DFT results

Within r2SCAN, an O atom (bonded to 1 Ga and 3 Zn; 3.40 Å from the defect) at an O vacancy (charge 0; the missing O was bonded to 3 In and 1 Zn; nearest metals In at 1.5 Å, In at 2.0 Å, In at 2.4 Å, Zn at 2.5 Å and Zn at 3.1 Å) in amorphous form of InGaZnO4 (remark: not checked against measurements; a learned potential made the glass; with the core hole its sign may differ) is found to have an O 1s XPS binding energy shift (initial-state approximation) referenced to the mean of all O sites in the defect-free film of 0.49 eV and a defect-induced initial-state shift in the O 1s binding energy of the same atom of 0.06 eV.